| Compound | Symmetry | Case | Method | Remark | Result |
|---|---|---|---|---|---|
| MgLa₂VO₆ | R3̄, #148 | neutral antisite vanadium on the lanthanum sublattice, 30-atom supercell, referenced to the pure elements | r2SCAN+rVV10 | doubtful: it includes the strain energy of another functional's geometry | formation energy E_f 5.16 eV |
| Co3NiGe8 | C2 | - | SOGGA | - | density of states within about 0.4 eV of the Fermi energy 0.361 states/eV per atom |
| Pb₃Sn₂S₄Se | I4mm, #107 | (100) facet, 8.3 Å slab | HSE06 | doubtful: it includes the strain energy of another functional's geometry | surface energy 0.12 J m-2 |
| Rb2NaRhF6 | Fm-3m | (110) surface, 12.0 Å film | PBEsol | - | electron affinity 3.44 eV |